Calculated properties

Task: estimate the DFT-r2SCAN result for NbPd2Al3 (P4/mmm).
Answer: avg. Bader vol. (Nb) 18.8 Å^3, avg. Bader vol. (Pd) 21.8 Å^3 and avg. Bader vol. (Al) 9.2 Å^3

Q: What does DFT-r2SCAN give for Rb3Li2AuF9 (P-3m1)?
A: The avg. Bader vol. (Rb) is 23.5 Å^3, the avg. Bader vol. (Li) is 3.3 Å^3, the avg. Bader vol. (Au) is 12.7 Å^3 and the avg. Bader vol. (F) is 15.3 Å^3.

Task: estimate the DFT-r2SCAN result for Sc5Hf5Ge6 (Amm2).
Answer: avg. Bader vol. (Sc) 11.4 Å^3, avg. Bader vol. (Hf) 18.6 Å^3 and avg. Bader vol. (Ge) 26.2 Å^3

Task: estimate the r2SCAN+U result for MgSc2MoO6 (P1).
Answer: avg. Bader vol. (Mg) 4.8 Å^3, avg. Bader vol. (Sc) 8.5 Å^3, avg. Bader vol. (Mo) 10.7 Å^3 and avg. Bader vol. (O) 13.5 Å^3

Q: What does DFT-r2SCAN give for Ta5Ga13 (Cmmm)?
A: The avg. Bader vol. (Ta) is 16.1 Å^3 and the avg. Bader vol. (Ga) is 15.6 Å^3.

Task: estimate the DFT-r2SCAN result for Sr3MgPd8 (R3m).
Answer: avg. Bader vol. (Sr) 17.4 Å^3, avg. Bader vol. (Mg) 8.1 Å^3 and avg. Bader vol. (Pd) 21.6 Å^3

Q: What does r2SCAN+U give for FeVO3 (P21/c)?
A: The avg. Bader vol. (Fe) is 9.6 Å^3, the avg. Bader vol. (V) is 7.1 Å^3 and the avg. Bader vol. (O) is 12.2 Å^3.

Q: What does r2SCAN+rVV10 give for C4H5CdClN2O3 (P21/c)?
A: The avg. Bader vol. (Cd) is 15.5 Å^3, the avg. Bader vol. (C) is 8.6 Å^3, the avg. Bader vol. (O) is 16.8 Å^3, the avg. Bader vol. (N) is 12.2 Å^3, the avg. Bader vol. (H) is 3.6 Å^3 and the avg. Bader vol. (Cl) is 31.1 Å^3.

Q: What does DFT-r2SCAN give for KPO3 (Pnma)?
A: The avg. Bader vol. (K) is 20.8 Å^3, the avg. Bader vol. (P) is 2.9 Å^3 and the avg. Bader vol. (O) is 18.1 Å^3.

Task: estimate the DFT-r2SCAN result for Bi2MoO6 (I-42m).
Answer: avg. Bader vol. (Bi) 18.9 Å^3, avg. Bader vol. (Mo) 10.8 Å^3 and avg. Bader vol. (O) 15.4 Å^3

Q: What does DFT-r2SCAN give for AuSb2As (Pmm2)?
A: The avg. Bader vol. (Au) is 24.6 Å^3, the avg. Bader vol. (Sb) is 23.9 Å^3 and the avg. Bader vol. (As) is 23.5 Å^3.

Task: estimate the r2SCAN+U result for Sr3NiRhO6 (R-3c).
Answer: avg. Bader vol. (Sr) 15.8 Å^3, avg. Bader vol. (Ni) 10.8 Å^3, avg. Bader vol. (Rh) 10.4 Å^3 and avg. Bader vol. (O) 13.0 Å^3

Q: What does DFT-r2SCAN give for MgPt5Sb (P4/mmm)?
A: The avg. Bader vol. (Mg) is 5.0 Å^3, the avg. Bader vol. (Pt) is 19.4 Å^3 and the avg. Bader vol. (Sb) is 16.7 Å^3.

Q: What does DFT-r2SCAN give for MgHf2Au6 (C2/m)?
A: The avg. Bader vol. (Mg) is 5.6 Å^3, the avg. Bader vol. (Hf) is 13.0 Å^3 and the avg. Bader vol. (Au) is 22.0 Å^3.

Task: estimate the r2SCAN+rVV10 result for C22H32Na2O16 (P-1).
Answer: avg. Bader vol. (Na) 8.1 Å^3, avg. Bader vol. (H) 3.5 Å^3, avg. Bader vol. (C) 10.3 Å^3 and avg. Bader vol. (O) 18.2 Å^3

Task: estimate the DFT-r2SCAN result for ScHfNi2Sn2 (P3m1).
Answer: avg. Bader vol. (Sc) 11.3 Å^3, avg. Bader vol. (Hf) 15.1 Å^3, avg. Bader vol. (Ni) 17.1 Å^3 and avg. Bader vol. (Sn) 24.1 Å^3